DFT results

- Co2AgCuAl6 (P3m1), at 6 GPa: PET-MAD-S 1.6 (machine-learned potential) mean atomic volume 14.0 Å3/atom
- KNi2Se2 (I4/mmm), on the lattice of KNi2S2: PBEsol average nearest-neighbor distance 2.478 angstrom, average Se-site bond length (4 nearest neighbors) 2.309 angstrom